Calculated properties

HSE gives SnNa2Br6 (P-31m, trigonal) a computed monolayer bandgap E_g of 3.51 eV. r2SCAN+rVV10 with HSE06 band edges predicts that an In-on-Sr antisite (In_Sr) in strontium indium sulfide (SrIn2S4) (Fddd, orthorhombic) (Wyckoff site 16f, x = 0.12, y = 0.37, z = 0.12, optimal growth conditions for forming this defect) has a formation energy with the Fermi level at midgap of 1.34 eV. r2SCAN with HSE06 band edges predicts that Pt vacancy in PtS (P42/m) (site 2e at 0 0 0.25, in the growth that favours it most) has a formation energy with the Fermi level at midgap of 1.57 eV. HSE predicts that Al on Hf's site next to Ca on Hf's site in monoclinic HfO2 (P21/c) (remark: the host may rearrange around Al_Hf–Ca_Hf(0); the host may rearrange around Al_Hf–Ca_Hf(-1)) has an ε(0/-) − E_v of 0.68 eV and an E_c − ε(0/-) of 5.01 eV.